hydroxylated alpha-phase Al$_2$O$_3$ (0001) with 15.3 × 10¹⁴ bridging OH groups per cm², C atom (bonded to 2 H, O and C; one of 4 alike) of intact adsorbed Hf(OEt)4, coverage 0.73 per nm²
functional: HSE06 ΔSCF on r2SCAN+rVV10 geometries
remark: not checked against measurements
core-level C 1s binding-energy shift (relative to C bonded to 2 H, O and C in gaseous Hf(OEt)4): -0.89 eV

monoclinic HfO$_2$(001) hydroxylated to 7.6 bridged OH groups/nm², C atom (in C9H24HfN3; bonded to 3 H and C; one of 3 alike) of the adsorbed product of the step O-H* + Hf(NEtMe)4 → O-Hf(NEtMe)3* + HNEtMe, coverage 0.95 per nm²
functional: PBEsol ΔSCF on r2SCAN+rVV10 geometries
remark: not checked against measurements; the product may have lower forms
C 1s photoelectron peak shift on the binding-energy scale, taking C bonded to 3 H and one C in vapor-phase TEMAH as zero: -0.44 eV

α-cristobalite SiO$_2$(101) with 4.9 Q³ silanols/nm², C atom (bonded to 3 H and Al; one of 2 alike) of intact adsorbed AlMe2(OiPr), coverage 0.61 per nm²
functional: HSE06 ΔSCF on r2SCAN+rVV10 geometries
remark: not checked against measurements
ΔE$_B$(C 1s) relative to gaseous Me2AlOiPr (reference C bound to 3 H and Al): -0.97 eV

Si(100)-p(2×2) (clean, buckled dimers), C atom (bonded to 2 C and N) of intact adsorbed aniline, coverage 0.85 per nm²
functional: r2SCAN ΔSCF on r2SCAN+rVV10 geometries
remark: not checked against measurements; less sure, as electrons probably drifted into a level that the hole pulls down
ΔBE(C 1s) vs. C bonded to N and 2 C in C6H5NH2(g): -0.49 eV
final-state (screening) part of the C 1s shift (relative to C bonded to N and 2 C in gaseous aniline): -2.29 eV

adsorbate-free Rh(111), C atom (bonded to H, O and 2 C) of intact adsorbed iPrOH, coverage 1.01 per nm²
functional: r2SCAN ΔSCF on r2SCAN+rVV10 geometries
remark: not checked against measurements
core-level C 1s binding-energy shift (relative to C bonded to H, O and 2 C in gaseous iPrOH, after adding the adsorbate-free surface's work function): -0.94 eV
initial-state part of the C 1s shift (relative to C bonded to H, O and 2 C in gaseous iPrOH, after adding the adsorbate-free surface's work function): 1.54 eV
final-state (screening) part of the C 1s shift (relative to C bonded to H, O and 2 C in gaseous iPrOH, after adding the adsorbate-free surface's work function): -2.48 eV

4H-SiC, B$_{Si}$-H$_{i}$ pair, 4H polytype, charge 0, on the Si site with 4 C at 1.89 to 1.90 Å, atom: C with 1 B at 1.65 Å and 3 Si at 1.90 to 1.92 Å, 1.6 Å from the defect
functional: r2SCAN ΔSCF
remark: such values missed their lab check
C 1s core-level shift relative to the same site in the perfect crystal: 0.15 eV
C 1s BE shift referenced to the mean over C sites in the pristine host: 0.18 eV
C 1s initial-state CLS vs. the equivalent site in defect-free bulk: 0.18 eV
screening contribution to the C 1s binding-energy shift with respect to the corresponding site in the pristine crystal: -0.03 eV

Ru(0001) surface with a monolayer of hydrogen adsorbed at fcc hollow sites, C atom (in C6H19N2Si, which has no bond to the surface; bonded to 3 H and N; C-N 1.46 Å) of reacted SiMe2(NMe2)2 (turned into C6H19N2Si (with H from the slab, with no bond to the surface)), coverage 0.99 per nm²
functional: PBEsol ΔSCF on r2SCAN+rVV10 geometries
remark: not checked against measurements; other products may be lower; the hole is probably overscreened in this small cell; a charge-transfer final state, so the main line may lie higher
chemical shift of the carbon 1s binding energy relative to C with 3 H and one N as neighbours in bis(dimethylamino)dimethylsilane vapour, with the surface's pre-adsorption work function added: 0.49 eV

bare TiN(100), C atom (bonded to H, C and N; 3.0 Å above the adsorbate-free surface's top heavy atom) of intact adsorbed imidazole, coverage 0.86 per nm²
functional: RPBE ΔSCF on r2SCAN+rVV10 geometries
remark: not checked against measurements; the hole is probably overscreened in this small cell
core-level C 1s binding-energy shift (relative to C bonded to H, C and N in gaseous imidazole, 1.37 and 1.37 Å from its heavy neighbours, after adding the adsorbate-free surface's work function): -1.89 eV